Computed values

| crystal | symmetry | system | functional | remark | result |
|---|---|---|---|---|---|
| BaCdOS | P63mc, No. 186 | (11-20) surface plane, 4.2 Å thick film | PBEsol | - | surface energy per unit area 0.52 J m⁻² |
| Sc3MoN4 | P2/c, No. 13 | (110) surface plane, 7.9 Å thick film | HSE06 | - | ionisation energy 2.81 eV |
| Li3IrO4 | P-1, No. 2 | neutral antisite iridium on the lithium sublattice (site 2 of 2), 32 atoms/cell | PBEsol | - | calculated max. energy gap near E_F 0.789 eV; calculated energy gap between occupied and unoccupied states 0.000 eV |
| Ca2Ni4InSi3 | P-4m2, No. 115 | neutral antisite silicon on the nickel sublattice (site 3 of 3), 30-atom supercell, referenced to the pure elements | PET-OMat-S (machine-learned potential) | - | energy of formation 0.71 eV |
| Pt8Sb | I4/mmm, No. 139 | (100) surface plane, 8.4 Å thick film | PBEsol | - | surface energy per unit area 2.09 J m⁻² |
| K2CuIrH6 | P-3m1, No. 164 | (11-20) surface plane, 11.3 Å thick film | MACE-MPA-0 (machine-learned potential) | - | surface energy per unit area 0.32 J m⁻² |
| ilmenite-type CoMnO3 | - | substitutional iron impurity at the manganese site, 1 of 8 replaced | r2SCAN+rVV10 | doubtful: it includes the strain energy of another functional's geometry | substitution energy E_sub 1.82 eV |
| MgY3Pd2CuAl2 | Amm2, No. 38 | (010) surface plane, 6.2 Å thick film | HSE06 | - | calculated bandgap 0.00 eV |
| CrPt12Pd3 | P4/mmm | Fe substituting for Pt (site 2 of 5), 8.33% Fe | LDA | - | density of states within about 0.4 eV of the Fermi energy 1.215 states/eV per atom; near-E_F spin polarization 10.04 %; total spin moment per cell 7.285 μ_B; maximum local spin moment 3.273 μ_B |
| Sc2CoSi2 | P4/mbm, No. 127 | - | r2SCAN+rVV10 | - | atomic volume 15.7 Å3/atom |
| Ca2RhPdN | P4/mmm | neutral Ca-on-Pd antisite, 40-atom cell | optPBE-vdW | doubtful: the average over energy may be far from the value at the Fermi level itself, and can even change the other way | density of states within about 0.4 eV of the Fermi energy 0.414 states/eV per atom |
| AcAt3 | P63/m, No. 176 | (0001) surface plane, 4.9 Å thick film | SCAN+rVV10 | doubtful: it includes the strain energy of another functional's geometry | surface energy per unit area 0.19 J m⁻² |
| Ba2PdSn6 | P-3m1 | (10-10) surface, 11.9 Å film | r2SCAN | - | surface energy per unit area 0.36 J m⁻² |
| In2Ga3Al3P8 | Pm, No. 6 | substitutional lead impurity at the aluminum site (site 2 of 3), 1 of 6 replaced | PBEsol | - | calculated max. energy gap near E_F 0.229 eV; calculated energy gap between occupied and unoccupied states 0.000 eV |
| Zr3Ti2Pt3 | P63/mcm | neutral Ti interstitial, 32-atom cell | PBEsol | - | density of states within about 0.4 eV of the Fermi energy 1.062 states/eV per atom |
| TiAuAl | - | (11-20) surface slab, thickness ≈ 11 Å | v2-sregTM | - | vacuum work function 4.61 eV |